{"formula": "rhombohedral BiNa2KBr6", "sg": "R3, No. 146", "case": "zinc substitutional on sodium (site 2 of 2), on 1 of 6 sublattice sites", "xc": "vdW-DF-C09", "remark": "doubtful: it includes the strain energy of another functional's geometry", "substitution energy [eV]": 3.59}